Q: What does r²SCAN give for In substituting for Sn in Pd9Ag2Sn (P4/mmm) (1 in 4)?
A: The ΔE<sub>sub</sub> is 0.0 eV.

Task: estimate the r²SCAN result for CuAlGe (F-43m, cubic).
Answer: a 5.747 Å

Task: estimate the GGA-PBEsol result for the NbNiCuAl(110) surface (F-43m, cubic) (4.2-Å-thick slab).
Answer: density of states N(E) averaged over approximately E<sub>F</sub> ± 0.2 eV 1.039 states/eV per atom

Task: estimate the MS-B86bl result for Au substituting for Cu (site 3 of 4) in NiCu3 (R-3m) (4.17% Au) (remark: doubtful: differences from other cells or methods may come from unequal k-meshes, smearings or other settings).
Answer: density of states N(E) averaged over approximately E<sub>F</sub> ± 0.4 eV 0.638 states/eV per atom

Task: estimate the GGA-PBEsol result for the Cu<sub>2</sub>FeAlO<sub>4</sub>(10-10) surface (P-3m1, trigonal) (12.2-Å-thick slab) (remark: doubtful: the run may have ended in a false, metastable or unconverged electronic or spin state).
Answer: net magnetic moment μ 0.2 μ_B/atom

Task: estimate the PET-OMat-S (machine-learned potential) result for YTi<sub>2</sub>Ga<sub>2</sub> (I4/mmm, tetragonal).
Answer: E<sub>f</sub> -0.4 eV per atom

Q: What does SevenNet-l3i5 (machine-learned potential) give for WSeO<sub>6</sub> (R-3, rhombohedral)?
A: The volume per atom is 11 Å3/atom.

Task: estimate the HSE result for rhenium incorporated on the gallium sublattice (Re<sub>Ga</sub>) in GaP (on 1 of 16 sublattice sites).
Answer: calculated largest E<sub>g</sub> near the Fermi energy 1.451 eV and calculated HOMO-LUMO gap 1.451 eV
When undoped GaP (F-43m) is measured, the band gap is 2.35 eV.

Q: What does PET-MAD-S 1.6 (machine-learned potential) give for LaY<sub>3</sub>Sc<sub>4</sub>Pt<sub>8</sub> (I4/mmm, tetragonal)?
A: The E<sub>f</sub> is -1.3 eV per atom.

Q: What does MACE-MPA-0 (machine-learned potential) give for the Sr<sub>3</sub>NiAg(110) surface (C2/m, monoclinic) (12.0-Å-thick slab)?
A: The specific surface energy is 0.5 J/m².

Q: What does r²SCAN give for BiAlO3 (Pnma)?
A: The calculated E<sub>g</sub> (direct) is 3.102 eV.

Task: estimate the GAM result for Ge<sub>3</sub>S<sub>2</sub>I<sub>2</sub> (C2/m, monoclinic).
Answer: hole effective mass (harmonic mean over directions) 0.222 mₑ

Task: estimate the HSE result for a neutral hafnium-on-zirconium antisite defect (Hf<sub>Zr</sub>) in a sheet of Hf<sub>3</sub>Zr<sub>2</sub>Se<sub>10</sub> (supercell of 30 atoms).
Answer: conduction band minimum below the vacuum level 4.9 eV

Q: What does r²SCAN give for the ZrCuGa(110) surface (F-43m, cubic) (10.5-Å-thick slab)?
A: The mean distance to the closest neighbouring atom is 2.525 Å, the film thickness t from the outermost nuclear positions is 8.429 Å and the shortest interatomic distance d<sub>min</sub> is 2.469 Å.

Task: estimate the r²SCAN+rVV10 result for lead incorporated on the vanadium sublattice (Pb<sub>V</sub>) in tetragonal MnV<sub>2</sub>O<sub>4</sub> (I4<sub>1</sub>/amd, tetragonal) (on 1 of 8 sublattice sites) (remark: not the ground state).
Answer: spin polarization ratio near the Fermi energy 99.90 %, total spin moment m<sub>s</sub> of the cell 33 μB and maximum local spin moment 4.174 μB

Task: estimate the r²SCAN result for Rb2AgFeF6 (Fm-3m) (remark: not the ground state; doubtful).
Answer: calculated largest E<sub>g</sub> near the Fermi energy 1.252 eV and calculated HOMO-LUMO gap 1.252 eV